monoclinic FeBiO4 (P2/c, monoclinic), start: HSE06 by DFT (HSE06) → band gap of the HSE06 run from which G0W0 starts 1.34 eV